Computed values

Q: What does r2SCAN+U give for ScCrTaO$_6$ in P4$_2$nm?
A: The field gradient Vzz (Sc) is 2.79 ×10²¹ V/m², the field gradient's asymmetry (Sc) is 0.64, the quadrupole coupling size (Sc) is 14.8 MHz, the highest NQR line (Sc) is 3.04 MHz, the field gradient Vzz (Cr) is -8.60 ×10²¹ V/m² and the field gradient's asymmetry (Cr) is 0.18.

Task: estimate the r2SCAN meta-GGA result for Y3PdGa3Si2 in P-62m.
Answer: field gradient Vzz (Ga) -6.18 ×10²¹ V/m², field gradient's asymmetry (Ga) 0.05, quadrupole coupling size (Ga) 25.6 MHz, highest NQR line (Ga) 12.8 MHz, field gradient Vzz (Si) -4.63 ×10²¹ V/m² and field gradient's asymmetry (Si) 0.00

Task: estimate the r2SCAN+U result for Na$_2$U(PO$_4$)$_2$ in P-3.
Answer: field gradient Vzz (Na) -1.99 ×10²¹ V/m², field gradient's asymmetry (Na) 0.00, quadrupole coupling size (Na) 5.02 MHz, highest NQR line (Na) 2.51 MHz, field gradient Vzz (P) -3.23 ×10²¹ V/m² and field gradient's asymmetry (P) 0.00

Task: estimate the r2SCAN meta-GGA result for La$_5$Fe$_2$B$_6$ in R-3m.
Answer: field gradient Vzz (Fe) 5.86 ×10²¹ V/m², field gradient's asymmetry (Fe) 0.00, field gradient Vzz (B) 0.45 ×10²¹ V/m², field gradient's asymmetry (B) 0.05, quadrupole coupling size (B) 0.443 MHz and highest NQR line (B) 0.222 MHz

Task: estimate the r2SCAN meta-GGA result for Sc$_2$SbS in R3m.
Answer: field gradient Vzz (Sb) -3.97 ×10²¹ V/m², field gradient's asymmetry (Sb) 0.00, quadrupole coupling size (Sb) 52.2 MHz, highest NQR line (Sb) 15.6 MHz, field gradient Vzz (S) -1.64 ×10²¹ V/m² and field gradient's asymmetry (S) 0.00

Task: estimate the r2SCAN+rVV10 result for Ra$_2$Sr$_2$Sb$_2$O in I4/mmm.
Answer: field gradient Vzz (Sb) 0.31 ×10²¹ V/m², field gradient's asymmetry (Sb) 0.00, quadrupole coupling size (Sb) 4.07 MHz, highest NQR line (Sb) 1.22 MHz, field gradient Vzz (O) 2.01 ×10²¹ V/m² and field gradient's asymmetry (O) 0.00

Q: What does r2SCAN+rVV10 give for Rb$_3$AuClF in P2$_1$/m?
A: The field gradient Vzz (Cl) is 0.32 ×10²¹ V/m², the field gradient's asymmetry (Cl) is 0.17, the quadrupole coupling size (Cl) is 0.638 MHz, the highest NQR line (Cl) is 0.321 MHz, the field gradient Vzz (F) is 0.38 ×10²¹ V/m² and the field gradient's asymmetry (F) is 0.87.

Q: What does r2SCAN+rVV10 give for Os$_2$OBr$_8$ in C2/m?
A: The field gradient Vzz (O) is -6.13 ×10²¹ V/m², the field gradient's asymmetry (O) is 0.95, the quadrupole coupling size (O) is 3.79 MHz and the highest NQR line (O) is 1.01 MHz.

Task: estimate the r2SCAN meta-GGA result for Cs$_2$Mg(SeO$_3$)$_2$ in R-3m.
Answer: field gradient Vzz (Cs) -3.81 ×10²¹ V/m², field gradient's asymmetry (Cs) 0.00, quadrupole coupling size (Cs) 0.316 MHz, highest NQR line (Cs) 0.068 MHz, field gradient Vzz (Mg) -0.038 ×10²¹ V/m² and field gradient's asymmetry (Mg) 0.00

Q: What does r2SCAN meta-GGA give for Sr$_8$Rh$_3$TaO$_{16}$ in I-4?
A: The field gradient Vzz (Ta) is 8.60 ×10²¹ V/m², the field gradient's asymmetry (Ta) is 0.00, the quadrupole coupling size (Ta) is 659 MHz and the highest NQR line (Ta) is 141 MHz.

Task: estimate the r2SCAN meta-GGA result for Ba$_2$CuGa$_7$ in P4mm.
Answer: field gradient Vzz (Cu) -1.30 ×10²¹ V/m², field gradient's asymmetry (Cu) 0.00, quadrupole coupling size (Cu) 6.89 MHz and highest NQR line (Cu) 3.45 MHz

Task: estimate the r2SCAN meta-GGA result for Fe$_4$PdAl$_5$ in P4/mmm.
Answer: field gradient Vzz (Pd) -2.08 ×10²¹ V/m², field gradient's asymmetry (Pd) 0.00, quadrupole coupling size (Pd) 33.2 MHz and highest NQR line (Pd) 9.95 MHz

Q: What does r2SCAN meta-GGA give for Ba$_6$Pt$_3$Ag in P2$_1$/m?
A: The field gradient Vzz (Ag) is -2.24 ×10²¹ V/m² and the field gradient's asymmetry (Ag) is 0.23.

Q: What does r2SCAN meta-GGA give for CaNbF6 in C2?
A: The field gradient Vzz (Ca) is -1.54 ×10²¹ V/m², the field gradient's asymmetry (Ca) is 0.60, the quadrupole coupling size (Ca) is 1.52 MHz, the highest NQR line (Ca) is 0.314 MHz, the field gradient Vzz (Nb) is -12.1 ×10²¹ V/m² and the field gradient's asymmetry (Nb) is 0.08.

Task: estimate the r2SCAN meta-GGA result for Ta$_6$W$_5$Mn in Immm.
Answer: field gradient Vzz (Mn) 0.29 ×10²¹ V/m², field gradient's asymmetry (Mn) 0.37, quadrupole coupling size (Mn) 2.30 MHz and highest NQR line (Mn) 0.673 MHz

Q: What does r2SCAN+rVV10 give for rhombohedral Li2RbSbI6 in R-3, no. 148?
A: The field gradient Vzz (Rb) is -2.49 ×10²¹ V/m², the field gradient's asymmetry (Rb) is 0.00, the quadrupole coupling size (Rb) is 8.05 MHz, the highest NQR line (Rb) is 4.02 MHz, the field gradient Vzz (Li) is 0.00 ×10²¹ V/m² and the field gradient Vzz (Sb) is -0.46 ×10²¹ V/m².

Q: What does r2SCAN+rVV10 give for AuSeO$_3$ in P-1?
A: The field gradient Vzz (Se) is -36.3 ×10²¹ V/m² and the field gradient's asymmetry (Se) is 0.10.

Q: What does r2SCAN+rVV10 give for K$_2$Cu$_2$MgCl$_6$ in C2/m?
A: The field gradient Vzz (K) is -0.60 ×10²¹ V/m², the field gradient's asymmetry (K) is 0.25, the quadrupole coupling size (K) is 0.870 MHz, the highest NQR line (K) is 0.439 MHz, the field gradient Vzz (Cu) is 12.1 ×10²¹ V/m² and the field gradient's asymmetry (Cu) is 0.01.

Q: What does r2SCAN meta-GGA give for D019 MoRh3 in P63/mmc?
A: The field gradient Vzz (Mo) is -2.31 ×10²¹ V/m², the field gradient's asymmetry (Mo) is 0.00, the quadrupole coupling size (Mo) is 1.23 MHz, the highest NQR line (Mo) is 0.369 MHz, the field gradient Vzz (Rh) is 1.51 ×10²¹ V/m² and the field gradient's asymmetry (Rh) is 0.45.

Task: estimate the r2SCAN meta-GGA result for Nb$_2$Rh$_2$Pd in C2/m.
Answer: field gradient Vzz (Nb) 1.47 ×10²¹ V/m², field gradient's asymmetry (Nb) 0.03, quadrupole coupling size (Nb) 11.4 MHz, highest NQR line (Nb) 1.90 MHz, field gradient Vzz (Rh) -1.50 ×10²¹ V/m² and field gradient's asymmetry (Rh) 0.75

Q: What does r2SCAN meta-GGA give for Ca$_4$HgSn$_2$ in R-3m?
A: The field gradient Vzz (Sn) is 1.31 ×10²¹ V/m² and the field gradient's asymmetry (Sn) is 0.00.

Task: estimate the r2SCAN meta-GGA result for CaAgInF$_6$ in P4$_2$nm.
Answer: field gradient Vzz (In) 3.76 ×10²¹ V/m², field gradient's asymmetry (In) 0.49, quadrupole coupling size (In) 70.2 MHz and highest NQR line (In) 11.5 MHz

Task: estimate the r2SCAN+rVV10 result for C$_{22}$H$_{20}$F$_4$I$_2$N$_4$O$_2$ in P-1.
Answer: field gradient Vzz (O) -14.0 ×10²¹ V/m², field gradient's asymmetry (O) 0.42, quadrupole coupling size (O) 8.68 MHz, highest NQR line (O) 2.52 MHz, field gradient Vzz (I) 133 ×10²¹ V/m² and field gradient's asymmetry (I) 0.07

Task: estimate the r2SCAN+U+rVV10 result for FeCrO2F2 in Pmm2.
Answer: field gradient Vzz (Fe) 2.62 ×10²¹ V/m², field gradient's asymmetry (Fe) 0.31, field gradient Vzz (Cr) -2.68 ×10²¹ V/m², field gradient's asymmetry (Cr) 0.71, quadrupole coupling size (Cr) 9.71 MHz and highest NQR line (Cr) 5.25 MHz